Calculated properties

formula  system  functional  remark  reaction energy with each species adsorbed separately [eV]
decomposition of chemisorbed or physisorbed CH2CHNH2 to surface-bound CH2CHNH and H on Al/Ni-terminated NiAl(110)  -  r2SCAN+rVV10//rev-vdW-DF2  not checked against measurements  -0.31
*CH3C(CH3)OH → *CH3C(CH3)O + *H over Ir(111)  -  rev-vdW-DF2  not checked against measurements  -0.05
reaction Me-amd* → CH3NC(CH3)NCH2* + H* on Al/Rh-terminated RhAl(110)  Me-amd: N,N'-dimethylacetamidinate  rev-vdW-DF2  not checked against measurements  -0.12
formation of cyclo[CCCH(O)CHCHCH]* and H* from cyclo[CCH(O)CHCHCHCH]* on the Ru(10-11) facet  -  optB88-vdW//rev-vdW-DF2  not checked against measurements  0.02